Simulation summary

Formula & Symmetry & Case & Theory & Result \\
\hline
NbSi2C3 & I-4m2 & -3% uniaxial strain along [001], other dimensions held & DFT-r2SCAN & average nearest-neighbour interatomic distance 1.914 Å; smallest first-neighbour distance of carbon 1.880 Å; largest C–ligand distance in the first coordination shell 2.060 Å \\
PbGeTi2O6 & I4mm & -3% biaxial strain in the (001) plane, other dimensions held & DFT-PBE & average nearest-neighbour interatomic distance 1.937 Å; smallest first-neighbour distance of titanium 1.729 Å; largest Ti–ligand distance in the first coordination shell 1.729 Å \\
Mo3SSe3Te2 & - & ultrathin sheet, both in-plane lattice constants changed by +1% & DFT-PBEsol & average nearest-neighbour interatomic distance 2.519 Å; separation of the outermost nuclei along the surface normal 3.656 Å; smallest first-neighbour distance of tellurium 2.693 Å; largest Te–ligand distance in the first coordination shell 2.714 Å \\
MgAl2Se4 & - & sheet & DFT-PBEsol & average nearest-neighbour interatomic distance 2.399 Å; separation of the outermost nuclei along the surface normal 9.596 Å; a-axis length 3.869 Å; average nearest-neighbor distance at the 4-coordinate Al site 2.434 Å \\
MgZn2O3 & Cm & at the lattice parameters of CdZn2O3 & DFT-PBEsol & average nearest-neighbour interatomic distance 2.040 Å; average nearest-neighbor distance at the 4-coordinate Mg site 2.043 Å \\
WO2 & - & sheet & DFT-PBEsol & average nearest-neighbour interatomic distance 2.035 Å; separation of the outermost nuclei along the surface normal 2.458 Å; a-axis length 2.809 Å; average nearest-neighbor distance at the 3-coordinate O site 2.035 Å \\
ordered Na0.5Li0.5NbO3 & R3 & biaxially strained by +3% in the (11-20) plane, cell otherwise fixed & DFT-PBEsol & average nearest-neighbour interatomic distance 1.970 Å; smallest first-neighbour distance of lithium 2.178 Å; largest Li–ligand distance in the first coordination shell 2.564 Å \\
In2AlP3 & I-4m2 & on the lattice of In2AlAs3 & DFT-PBE & average nearest-neighbour interatomic distance 2.586 Å; average nearest-neighbor distance at the 4-coordinate P site 2.613 Å \\
CdSiSeTe2 & - & ultrathin sheet, uniaxial strain ε_yy = +0.5%, y in-plane and ⊥ shortest lattice vector & DFT-PBE & average nearest-neighbour interatomic distance 2.779 Å; separation of the outermost nuclei along the surface normal 6.862 Å; smallest first-neighbour distance of cadmium 2.916 Å; largest Cd–ligand distance in the first coordination shell 2.925 Å; transverse in-plane strain ε_trans -0.384 % \\
Na2Pt & P63/mmc & - & DFT-PBEsol & average nearest-neighbour interatomic distance 2.876 Å; a-axis length 4.874 Å; lattice parameter c 6.000 Å; mean first-shell distance ⟨R⟩ for the Na site 3.100 Å \\
RuNiAl2 & P4/mmm & strained +3% in shear between [100] and [001] & DFT-PBEsol & average nearest-neighbour interatomic distance 2.506 Å; smallest first-neighbour distance of ruthenium 2.520 Å; largest Ru–ligand distance in the first coordination shell 2.972 Å \\
TiTaCN & R3m & at the lattice parameters of TiWCN & DFT-PBE & average nearest-neighbour interatomic distance 2.145 Å; average nearest-neighbor distance at the 6-coordinate Ta site 2.185 Å \\
NbP & I41md & under uniaxial strain of +3% in the [001] direction, other dimensions fixed & DFT-PBE & average nearest-neighbour interatomic distance 2.562 Å; smallest first-neighbour distance of niobium 2.562 Å; largest Nb–ligand distance in the first coordination shell 2.572 Å \\
Sn4Si4C5Ge3 & P3m1 & biaxially strained by +2.4% in the (0001) plane, cell otherwise fixed & rev-vdW-DF2 & average nearest-neighbour interatomic distance 2.120 Å; smallest first-neighbour distance of tin 2.157 Å; largest Sn–ligand distance in the first coordination shell 2.385 Å \\
SrBi2O6 & P-31m & +3% uniaxial strain along [0001], other dimensions held & DFT-PBEsol & average nearest-neighbour interatomic distance 2.180 Å; smallest first-neighbour distance of oxygen 2.128 Å; largest O–ligand distance in the first coordination shell 2.128 Å \\
ordered Zn0.5Hg0.5S0.75Se0.25 & Pmm2 & under uniaxial strain of +1.6% in the [100] direction, other dimensions fixed & DFT-PBE & average nearest-neighbour interatomic distance 2.460 Å; smallest first-neighbour distance of selenium 2.494 Å; largest Se–ligand distance in the first coordination shell 2.684 Å \\